First-principles data

Q: What does DFT (r2SCAN) give for LaIrSb (Pnma)?
A: The reflectance (450 nm) is 45 %, the reflectance (550 nm) is 39 %, the reflectance (633 nm) is 41 % and the reflectance (650 nm) is 42 %.

Q: What does r2SCAN+rVV10 give for CaBi2S4 (R-3m, no. 166)?
A: The electron mass (in the ab plane) is 0.22 m_e.